Computed values

| Formula | System | Method | Remark | Result |
|---|---|---|---|---|
| glassy Ga2O3 | O atom (neighbours Ga at 1.88 Å (which has 4 O), Ga at 1.90 Å (4 O), Ga at 1.94 Å (4 O); 2.56 Å from the defect) at an O vacancy (charge 0; the missing O was bonded to 3 Ga; nearest metals Ga at 1.4 Å, Ga at 1.8 Å, Ga at 2.2 Å, Ga at 2.8 Å and Ga at 3.0 Å) | LAK ΔSCF on r2SCAN geometries | not checked against measurements; a learned potential made the glass | O 1s core-level shift (CLS) from the mean O binding energy in the pristine film 0.75 eV |
| amorphous In-Ga oxide (In:Ga = 2:1) | O atom (neighbours Ga at 1.91 Å (which has 5 O), In at 2.04 Å (5 O), In at 2.07 Å (5 O); 3.92 Å from the defect) at an O vacancy (charge +2; the missing O was bonded to 3 In and 1 Ga; nearest metals Ga at 1.8 Å, In at 2.1 Å, In at 2.1 Å, In at 2.6 Å and Ga at 3.8 Å) | r2SCAN ΔSCF | not checked against measurements; a learned potential made the glass; includes a lasting rearrangement of the glass; without the cell's charged background, about 0.2 eV higher per unit of positive charge | O 1s core-level shift (CLS) from the mean O binding energy in the pristine film -0.06 eV |
| HfO2/SiO2/(001) Si heterostructure | O atom (bonded to 1 Si at 1.61 Å and 2 Hf at 2.15 to 2.32 Å; 3.3 Å from the defect's centre; 0.4 Å into the amorphous HfO2 from the SiO2/HfO2 interface nearest the channel's lower face) at Si on Hf's site (charge 0; 1.9 Å into the amorphous HfO2 from the SiO2/HfO2 interface nearest the channel's lower face) in a stack | PBEsol ΔSCF on HSE06 geometries | atoms' shifts narrowly missed their lab check; one small model of the interface; includes a wider rearrangement of the stack | O 1s chemical shift relative to the same atom in the absence of the defect -0.76 eV; O 1s ΔBE, initial-state part (with defect minus without, same atom) -0.93 eV; final-state (screening) contribution to the O 1s binding energy shift relative to the same atom in the defect-free structure 0.17 eV |
| Si0.5Ge0.5(100), with OH on each dimer's Si and H on its Ge, on alternate sides of the row | O atom (in O3Ru; bonded to Ru, and to Si of the surface) of reacted RuO4 (split into O2Ru (on Ge and Si), O (on Si) and O (on Ge and Si)), coverage 0.82 per nm² | PBEsol ΔSCF on r2SCAN+rVV10 geometries | not checked against measurements; one random arrangement of the alloy; other products may be lower; less sure, as electrons probably drifted into a level that the hole pulls down | O 1s XPS chemical shift referenced to the O atom bonded to Ru in the free RuO4 molecule -4.40 eV |
| a-In–Ga–Zn–O with cation ratio In:Ga:Zn = 1:2:1 | O atom (neighbours Ga at 1.94 Å (which has 5 O), Ga at 1.98 Å (5 O), Zn at 1.99 Å (4 O), Zn at 2.48 Å (4 O); 2.53 Å from the defect) at an O vacancy (charge 0; the missing O was bonded to 1 In and 2 Zn; nearest metals Zn at 1.6 Å, In at 1.6 Å, Zn at 1.9 Å, Ga at 3.4 Å and Ga at 3.6 Å) | LAK ΔSCF on r2SCAN geometries | not checked against measurements; a learned potential made the glass | O 1s core-level shift (CLS) from the mean O binding energy in the pristine film -0.30 eV |
| bare Al(111) | O atom (in C6MoO5; bonded to C; one of 5 alike) of reacted Mo(CO)6 (split into C6MoO5 (on Al) and O (on Al)), coverage 0.91 per nm² | r2SCAN ΔSCF on r2SCAN+rVV10 geometries | not checked against measurements; other products may be lower | core-level shift (CLS) of O 1s, after addition of the surface's pre-adsorption work function, with respect to O bound to C in the free hexacarbonylmolybdenum(0) molecule -2.93 eV; initial-state part of the O 1s shift (relative to O bonded to C in gaseous hexacarbonylmolybdenum, after adding the adsorbate-free surface's work function) -0.99 eV; final-state (screening) part of the O 1s shift (relative to O bonded to C in gaseous hexacarbonylmolybdenum, after adding the adsorbate-free surface's work function) -1.94 eV |
| SiO2 on 4H-SiC(1-100) | O atom (bonded to 2 Si at 1.64 Å with an angle of 137°; 3.6 Å from the defect's centre; 4.7 Å into the amorphous SiO2 from the other interface) at interstitial C (charge 0; 5.7 Å into the amorphous SiO2 from the interface) in a stack | HSE06 ΔSCF | atoms' shifts narrowly missed their lab check; one small model of the interface | O 1s chemical shift relative to the same atom in the absence of the defect -0.15 eV |
| fluorinated ZnO(10-10) surface of wurtzite, 11.9 F per nm² | O atom (bonded to H and C; donating an H bond to F) of intact adsorbed HCOOH, coverage = 0.75/nm2 | HSE06 ΔSCF on r2SCAN+rVV10 geometries | not checked against measurements; the surface is metastable, as it has a lower form; at best metastable, as a reacted form is lower | O 1s CLS vs. gaseous HCOOH (O site bonded to H and C) -0.19 eV |
| amorphous Ga-Zn oxide (Ga:Zn = 5:1) | O atom (neighbours Ga at 1.80 Å (which has 3 O), Ga at 1.93 Å (4 O), Ga at 1.99 Å (5 O); 2.01 Å from the defect) at an O vacancy holding one H (charge +1; as H on metal; the missing O was bonded to 3 Ga and 1 Zn; nearest metals Ga at 1.7 Å, Ga at 2.1 Å, Ga at 2.3 Å, Zn at 2.8 Å and Ga at 3.5 Å) | LAK ΔSCF on r2SCAN geometries | not checked against measurements; a learned potential made the glass; without the cell's charged background, about 0.2 eV higher per unit of positive charge | O 1s core-level shift (CLS) from the mean O binding energy in the pristine film 0.71 eV |
| rhombohedral LaAlO3 | point defect Ca_La, charge -1, atom: O with 2 Al at 1.89 Å, 1 Ca at 2.50 Å and 3 La at 2.65 to 2.86 Å, 2.5 Å from the defect | PBEsol ΔSCF on r2SCAN geometries | such values missed their lab check | O 1s XPS chemical shift relative to the defect-free host -0.21 eV |
| hydroxylated (0001) slab of hexagonal La2O3 (OH coverage: 10.0 nm⁻²) | O atom (in C7H12HfNO; bonded to H and Hf, and to La of the surface; accepting an H bond from O) of the adsorbed product of the step O-Hf(C5H5)(NMe2)2* + H2O → O-Hf(C5H5)(NMe2)(OH)* + HNMe2 (earlier: HfCp(NMe2)3 binds at O-H and loses NMe2 as HNMe2), coverage = 0.83/nm2 | HSE06 ΔSCF on r2SCAN+rVV10 geometries | not checked against measurements; one of several forms of this termination; the surface is metastable, as it has a lower form; the product may have lower forms; a little less sure, as it converged slowly | oxygen 1s core-electron binding energy shift (ΔCEBE) from O bonded to 2 H in gaseous H2O -4.91 eV |
| clean GaN(10-10) | O atom (bonded to C, and to Ga of the surface) of intact adsorbed CoCp(CO)2, coverage = 1.01/nm2 | PBEsol ΔSCF on r2SCAN+rVV10 geometries | not checked against measurements | core-level O 1s binding-energy shift (relative to O bonded to C in gaseous CoCp(CO)2) -2.19 eV |
| amorphous HfO2 film on amorphous SiO2 | O atom (bonded to 3 Hf at 2.05 to 2.11 Å; 2.5 Å from the defect's centre; 2.1 Å into the amorphous HfO2 from the interface) at an O vacancy with added H (charge -1; 1.6 Å into the amorphous HfO2 from the interface) in a stack | r2SCAN ΔSCF on HSE06 geometries | atoms' shifts narrowly missed their lab check; one small model of the interface; includes a wider rearrangement of the stack; atoms move off their sites | ΔBE(O 1s) vs. the interior mean of defect-free amorphous HfO2 -0.35 eV |
| hydroxylated rutile SnO2(110), with 4.7 terminal OH and 4.7 bridging OH per nm² | O atom (in HOZn; bonded to H and Zn; accepting an H bond from O) of the adsorbed product of the step O-ZnEt* + H2O → O-Zn(OH)* + C2H6 (earlier: ZnEt2 binds at O-H and loses Et as C2H6), coverage 0.78 per nm² | r2SCAN ΔSCF on r2SCAN+rVV10 geometries | not checked against measurements; the product may have lower forms | oxygen 1s core-electron binding energy shift (ΔCEBE) from O bonded to 2 H in gaseous H2O -3.62 eV; initial-state O 1s chemical shift referenced to O bonded to 2 H atoms in the free H2O molecule -0.74 eV; screening term in ΔEB(O 1s) relative to O bound to 2 H in H2O(g) -2.88 eV |
| non-crystalline HfO2 on top of a single WS2 monolayer | O atom (bonded to 2 Hf at 1.92 to 1.96 Å with an angle of 137°; 4.7 Å from the defect's centre; 6.6 Å into the amorphous HfO2 from the other interface) at an O vacancy (charge 0; 5.2 Å into the amorphous HfO2 from the interface) in a stack | r2SCAN ΔSCF on HSE06+D3(BJ) geometries | atoms' shifts narrowly missed their lab check; one small model of the interface | ΔBE(O 1s) vs. the interior mean of defect-free amorphous HfO2 -0.50 eV |
| a-In–Ga–Zn–O with cation ratio In:Ga:Zn = 2:1:3 | O atom (neighbours Ga at 1.82 Å (which has 4 O), Zn at 1.90 Å (4 O), In at 2.21 Å (6 O), In at 2.63 Å (6 O)), non-defective cell, melt-quench realization 3 | r2SCAN ΔSCF | not checked against measurements; a learned potential made the glass | O 1s core-level shift (CLS) from the mean O binding energy in the pristine film 0.26 eV |